crystal & symmetry & method & result \\
\hline
Fr2ZrS3 & Cmcm & r2SCAN+rVV10 & conduction-band density-of-states effective mass 2.0 m_e; N$_c$ at 300 K 7.3e+19 per cm³; spacing of the two lowest CBs 0.82 eV; effective mass of holes 0.82 m_e; density-of-states mass m$_d$* for holes 2.2 m_e; N$_v$ at 300 K 8.2e+19 per cm³ \\
CaCoC & P-1 & r2SCAN & average volume per atom 16 Å3/atom \\
C$_{10}$H$_{10}$N$_4$NiS$_4$ & #15 & r2SCAN+rVV10 & average Ni Bader charge 0.55 e; average C Bader charge 0.37 e; average N Bader charge -1.27 e; average H Bader charge 0.09 e; average S Bader charge -0.02 e \\
Ag$_3$VO$_4$ & #121 & r2SCAN & average QTAIM atomic volume of Ag 19.9 Å³; average QTAIM atomic volume of V 7.5 Å³; average QTAIM atomic volume of O 13.5 Å³ \\